{"compound": "zinc scandium indium telluride (ZnScInTe3)", "space_group": "No. 62", "method": "r2SCAN+rVV10 shifted to the HSE06 gap", "calculated offset of the absorption onset above the band gap [eV]": 0.44, "energy at which direct absorption first reaches 10 per micrometre [eV]": 2.11, "direct-transition absorption coefficient α(589 nm) [per μm]": 9.7, "limiting efficiency of a 0.5-micrometre-thick solar cell based on the direct absorption spectrum [%]": 21.6}
{"compound": "cesium lead manganese fluoride (Cs2PbMnF6)", "space_group": "No. 225", "method": "r2SCAN+U", "ΔE_f [eV per atom]": -2.88}
{"compound": "C11H13BrN2O2", "space_group": "P21", "method": "r2SCAN+rVV10", "m*_DOS (electrons) [m_e]": 4.1, "300 K effective density of conduction-band states N_C [cm^-3]": 2.1e+20, "CB1–CB2 separation [eV]": 0.00, "m_h* [m_e]": 7.6, "DOS effective mass m*_DOS (holes) [m_e]": 14, "valence-band effective DOS at 300 K [cm^-3]": 1.3e+21}
{"compound": "Nb-Mo-Ni compound NbMoNi6", "space_group": "No. 25", "method": "DFT (r2SCAN)", "Nb 4d electron count per atom (filled states)": 4.4, "centroid of the occupied Nb 4d PDOS (E_F = 0) [eV]": -3.34, "Mo 4d electron count per atom (filled states)": 5.4, "centroid of the occupied Mo 4d PDOS (E_F = 0) [eV]": -3.31, "Ni 3d electron count per atom (filled states)": 8.8, "centroid of the occupied Ni 3d PDOS (E_F = 0) [eV]": -2.28}
{"compound": "Cs2Np3O8(SeO3)2", "space_group": "P-1", "method": "hybrid DFT (HSE06)", "maximum absolute local magnetic moment on Np (atomic-sphere integration) [μ_B]": 0.82}
{"compound": "SrSbO2Br", "space_group": "No. 63", "method": "r2SCAN+SOC", "VB spin splitting [meV]": 0.00, "spin-splitting parameter α of the valence band [eV Å]": 0.00, "SOC-induced conduction-band spin splitting [meV]": 0.00, "conduction-band spin-splitting coefficient α [eV Å]": 0.00}
{"compound": "silver scandium uranium selenide (AgScUSe4)", "space_group": "No. 74", "method": "r2SCAN+rVV10 shifted to the HSE06 gap", "long-wavelength limit of the optical refractive index n_∞": 2.67, "electronic dielectric constant": 7.14, "index of refraction n for 589 nm light": 2.99, "birefringence in the long-wavelength limit": 0.143, "birefringence at 589 nm": 0.599, "energy at which direct absorption first reaches 1 per micrometre [eV]": 1.77}
{"compound": "Y3Pd2Ag", "space_group": "Cmmm", "method": "DFT (r2SCAN)", "volume per atom [A^3/atom]": 22.2}